| formula | space group | system | functional | remark | result |
|---|---|---|---|---|---|
| germanium disulphide (GeS$_2$) | No. 154 | (10-10) face, slab thickness = 11.5 Å | DFT-HSE06 | - | ionization potential 6.86 eV |
| AlBSb$_2$ | No. 160 | (11-20) face, slab thickness = 8.0 Å | DFT-r2SCAN | - | ionization potential 4.94 eV |
| Pd$_2$In$_3$ | No. 164 | - | SevenNet-l3i5 (machine-learned potential) | - | volume 20.8 Å³ per atom |
| SnSi$_2$O$_6$ | No. 5 | neutral Sn vacancy (V$_\text{Sn}$), 36 atoms/cell | PW91 | - | calculated widest gap near the Fermi level 2.285 eV; calculated gap between filled and empty levels 0.506 eV |
| TaMoS2Se2 | P3m1 | neutral Se-on-Mo antisite, 24-atom cell, from the pure elements | optB88-vdW | doubtful: it includes the strain energy of another functional's geometry | formation energy 5.46 eV |
| MgZn$_2$Te$_3$ | No. 44 | neutral Te vacancy (V$_\text{Te}$) (next to 2 Mg and 2 Zn), 30-atom cell, chemical potentials of the pure elements | PBE+D3(BJ) | doubtful: it includes the strain energy of another functional's geometry | formation energy 2.99 eV |
| MgCdS2 | P3m1 | (11-20) surface, 10.2 Å film | DFT-r2SCAN | - | electron affinity 3.61 eV |
| PtInSn | No. 59 | (010) face, slab thickness = 6.8 Å | DFT-PBEsol | - | work function 4.47 eV |